First-principles data

Q: What does r2SCAN on HSE06 geometries give for a defect pair of F at an interstitial site and a Zn dopant on an In site in c-indium oxide (charge -1, spin 1/2, on the In site with 6 O at a mean 2.18 Å, about C1 symmetry, nucleus: In with 6 O at 2.13 to 2.27 Å, 2.27 Å from the atom with the most spin) (remark: the isotropic part lacks core polarization)?
A: The isotropic ¹¹⁵In hyperfine coupling a is -75.8 MHz and the axial ¹¹⁵In hyperfine coupling b (A∥ = a + 2b) is -2.35 MHz.